Calculated properties

Calculations on BiNbSe4 (P-6m2) with PBE+D3(BJ) yield a ρ of 7.106 g/cm3, a mean NN distance of 2.754 Å, a cell length a of 3.568 Å, a unit cell dimension c of 13.09 Å and an avg. NN distance at the Bi site (6 neighbors) of 2.880 Å.

With DFT (PBE), we obtain for CdHgSeTe (R3m) a ρ of 6.443 g/cm3, a mean NN distance of 2.739 Å, a cell length a of 4.565 Å, a unit cell dimension c of 22.26 Å and an avg. NN distance at the Cd site (4 neighbors) of 2.793 Å.

Calculations on CuCl (P4/nmm) with PBE+D3(BJ) yield a ρ of 4.519 g/cm3, a mean NN distance of 2.381 Å, a cell length a of 3.743 Å, a unit cell dimension c of 5.193 Å and an avg. NN distance at the Cl site (4 neighbors) of 2.381 Å. Experiment gives CuCl (nantokite, F-43m) a density of 4.14 g/cm³ (measured specific gravity).

With PBE+D3(BJ), we obtain for ScCuF$_{2}$I$_{2}$ (P4mm) a ρ of 5.201 g/cm3, a mean NN distance of 2.335 Å, a cell length a of 3.866 Å, a unit cell dimension c of 8.552 Å and a d$_{avg}$ (I site to first-shell neighbours) of 2.760 Å.

With DFT (PBE), we obtain for Ti$_{3}$Sb (Pm$\bar{3}$n) ([001] axis strained uniaxially by -2.4%) a ρ of 6.269 g/cm3, a mean NN distance of 2.650 Å, a minimum first-shell distance around Sb of 2.873 Å, a maximum first-shell bond length around antimony of 2.929 Å and a strain averaged over the two transverse directions of 0.706 %.

Calculations on TaCoAl2 (P4/mmm) with DFT (PBEsol) yield a ρ of 8.674 g/cm3, a mean NN distance of 2.702 Å, a cell length a of 3.821 Å, a unit cell dimension c of 3.853 Å and an avg. NN distance at the Ta site (12 neighbors) of 2.709 Å.

Calculations on Au3Ag2Sn (C2/m) with DFT (PBEsol) yield a ρ of 14.30 g/cm3, a mean NN distance of 2.838 Å, a cell length a of 8.959 Å, a cell length b of 4.874 Å, a unit cell dimension c of 5.728 Å and a β (conventional cell) of 120.8 °.

Calculations on TeMoO$_{6}$ (P6/mmm) with DFT (PBEsol) yield a ρ of 4.520 g/cm3, a mean NN distance of 1.900 Å, a cell length a of 7.321 Å, a unit cell dimension c of 7.587 Å and an avg. NN distance at the Te site (6 neighbors) of 1.923 Å.

With DFT (PBE), we obtain for AlInB$_{2}$N$_{4}$ (Pm) a ρ of 4.345 g/cm3, a mean NN distance of 1.623 Å, a cell length a of 5.028 Å, a cell length b of 2.764 Å, a unit cell dimension c of 6.185 Å and a β (conventional cell) of 102.6 °.

With DFT (PBEsol), we obtain for NbTiSr$_{2}$O$_{6}$ (P4/mmm) a ρ of 5.515 g/cm3, a mean NN distance of 2.140 Å, a cell length a of 5.591 Å, a unit cell dimension c of 3.968 Å and an avg. NN distance at the Ti site (6 neighbors) of 1.976 Å.

With DFT (PBEsol), we obtain for KNbO3 (Pm-3m) (-2% biaxial strain in the (001) plane) a ρ of 4.875 g/cm3, a mean NN distance of 2.126 Å, a minimum first-shell distance around Nb of 1.953 Å, a maximum first-shell bond length around niobium of 2.009 Å and a strain perpendicular to the (001) plane of 0.782 %. Experimentally, unstrained KNbO3 (cubic perovskite, Pm-3m) has a density of 4.634 g/cm³ (calculated from crystal structure).

Calculations on ordered Sb$_{2}$Te$_{0.5}$Se$_{0.5}$ (P$\bar{3}$m1) with DFT (PBEsol) yield a ρ of 6.686 g/cm3, a mean NN distance of 2.933 Å, a cell length a of 4.166 Å, a unit cell dimension c of 22.92 Å and a d$_{avg}$ (Sb site to first-shell neighbours) of 3.018 Å.

With PBE+D3(BJ), we obtain for Re$_{2}$W$_{2}$S$_{7}$Se (P3m1) a ρ of 8.305 g/cm3, a mean NN distance of 2.409 Å, a cell length a of 3.151 Å, a unit cell dimension c of 24.27 Å and an avg. NN distance at the W site (6 neighbors) of 2.408 Å.

With DFT (PBEsol), we obtain for Re$_{2}$Ta (I4/mmm) a ρ of 19.70 g/cm3, a mean NN distance of 2.718 Å, a cell length a of 3.150 Å, a unit cell dimension c of 9.398 Å and an avg. NN distance at the Re site (8 neighbors) of 2.726 Å.

Calculations on Ti$_{2}$ZrHfS$_{8}$ (Pm) with DFT (PBEsol) yield a ρ of 4.732 g/cm3, a mean NN distance of 2.465 Å, a cell length a of 6.392 Å, a cell length b of 3.647 Å, a unit cell dimension c of 9.850 Å and a β (conventional cell) of 108.1 °.

Calculations on monoclinic ordered TiI1.5Br1.5 (Pm, #6) with PBE+D3(BJ) yield a ρ of 4.809 g/cm3, a mean NN distance of 2.638 Å, a cell length a of 6.654 Å, a cell length b of 6.078 Å, a unit cell dimension c of 6.916 Å and a β (conventional cell) of 117.9 °.